- Fe-Al compound Fe3Al2 (Fdd2), (010) surface plane, 9.2 Å thick layer: PBEsol specific surface energy 2.28 J/m2
- La-Pt-Ga-Al compound LaPtGa2Al (Imm2), (100) surface plane, 12.8 Å thick layer: r2SCAN+SOC (remark: doubtful: it includes the strain energy of another functional's geometry) specific surface energy 1.34 J/m2